{"formula": "a Si vacancy near the interface of Si3N4 on Si(001)", "case": "2.5 Å into the Si from interface 1, at a site bonded to 4 Si", "xc": "HSE06", "remark": "one site in one model; the carrier is trapped on other atoms nearby; its rebonding leaves an atom further out short of a bond; this method missed its lab check", "isotropic hyperfine coupling constant A_iso of the 29Si nucleus with the most spin density, charge state +1 [MHz]": -222.4}
{"formula": "interstitial O near the interface of SiO2 on Si(111)", "case": "0.7 Å into the Si from interface 1, bonded to 2 Si at charge 0, bonded to 2 Si at charge -2", "xc": "HSE06", "remark": "one site in one model; its rebonding leaves an atom further out short of a bond; this method missed its lab check", "isotropic hyperfine coupling constant A_iso of the 29Si nucleus with the most spin density, charge state -1 [MHz]": -268.7}
{"formula": "near-interface C vacancy at nitrided SiO₂ on the polar faces of 4H-SiC", "case": "6.4 Å into the 4H-SiC from interface 1, the Si face, (0001), of 4H-SiC against nitrided SiO2, at a site bonded to 4 Si", "xc": "HSE06", "remark": "one site in one model; this method missed its lab check", "isotropic hyperfine coupling constant A_iso of the 29Si nucleus with the most spin density, charge state +1 [MHz]": -125.9}